At the LAK on r2SCAN geometries level, an In atom (bonded to 5 O; 2.72 Å from the defect) at an O vacancy holding one H (charge +1; as H on metal; the missing O was bonded to 3 In and 1 Zn; nearest metals Zn at 2.1 Å, In at 2.1 Å, In at 2.6 Å, In at 3.1 Å and In at 3.2 Å) in amorphous indium zinc oxide with an atomic In:Zn ratio of 1:2 (remark: such values missed their lab check, which had only other elements; a learned potential made the glass) shows a ¹¹⁵In quadrupole coupling C_Q (eQV_zz/h) of 187 MHz. According to ωB97M-V/SMD//B3LYP-D4, the first intermediate in the aqueous cleavage of the Si-N bond of Si(NHSiH3)2F-NHSiH3 (a cluster model of silicon nitride) by NH2OH (by its O) (3 further explicit waters, etchant at 1 mol/L, associative path; at this point: adduct) has a Wiberg bond index of the Si–N bond to the leaving group of 0.74, a charge of the central Si in Knizia's intrinsic atomic orbital scheme of 1.75 e, a charge of the departing N atom in the intrinsic atomic orbital basis of -1.18 e and a Wiberg bond index of the newly formed Si–O bond of 0.47. At the HISS level, H at an interstitial site in amorphous In-Ga-Zn oxide (In:Ga:Zn = 1:4:1 at. ratio) (174-atom sample no. 3) (remark: a learned potential made the glass; the activation energy is too high, to judge by measurements) shows a long-range diffusion barrier relative to the most stable site, q = +1 of 1.44 eV. According to r2SCAN + SOC + Boltzmann transport with a constant mean free path, LaPtAl (Pnma) (r2SCAN structure, axes b < a < c) (remark: the same calculation in r2SCAN missed its lab check; the mean Hall coefficient's sign depends on the scattering that is assumed) has a low-field ordinary Hall constant at 295 K for a field applied along the a direction (positive if hole-like) of -6.99 ×10⁻¹⁰ m³/C, an ordinary low-field Hall coefficient RH for B ∥ b at 295 K (negative for electrons) of -14.1 ×10⁻¹⁰ m³/C, a low-field ordinary Hall coefficient RH at 295 K for B ∥ c of 0.334 ×10⁻¹⁰ m³/C and a 295 K ordinary Hall coeff. (low field, avg. over directions, − for electrons, + for holes) of -6.92 ×10⁻¹⁰ m³/C.